DFT results

formula & case & method & remark & result \\
\hline
a-SiO2 (4.1 Si-CH3/nm²) & reaction HfCp(NMe2)3 → Hf(C5H5)(NMe2)2* + NMe2* (opening one of the surface's Si-O bonds; HfCp(NMe2)3 = (cyclopentadienyl)tris(dimethylamido)hafnium), 1.45 nm² periodic slab model & r2SCAN+rVV10 & this method missed its lab check on barriers; an unconfirmed saddle; may include the release of crowding strain; one patch of a glass that a learned potential made; the slab may have a lower form & activation barrier (from the adsorbed state) 1.09 eV; transition-state energy (relative to the separated reactants) 0.32 eV \\
mono-H-terminated Si(100)-(2×1) (one H bonded to each dimer atom) & etch step (*Si)2(*SiH)SiH + NH3(g) → (*Si)2SiH(NH2) + *SiH2 (NH3 breaking the Si-Si dimer bond), in-plane supercell area: 1.18 nm2 & HSE06-D3(BJ)//r2SCAN+rVV10 & r2SCAN+rVV10 missed its lab check on barriers & activation barrier (from the adsorbed state) 0.92 eV; transition-state energy (relative to the separated reactants) 0.70 eV; reverse barrier 1.01 eV; overall barrier (largest rise from any state to a later one) 0.92 eV \\